DFT results

r²SCAN+rVV10 predicts that Pca2₁ Hf$_{0.5}$Zr$_{0.5}$O$_{2}$ with 6.25% Ge on the cation sites (lattice-matched to the polar phase's (111) plane under +2% biaxial strain, own minimum-energy orientation, cation disorder from a single Hf$_{15}$Zr$_{15}$Ge$_{2}$O$_{64}$ SQS) has an effective coordination number of Ge of 5.6, a mean bond length of Ge of 1.922 Å, an effective coordination number of Hf of 6.3, a mean bond length of Hf of 2.119 Å, an effective coordination number of Zr of 6.4 and a mean bond length of Zr of 2.141 Å.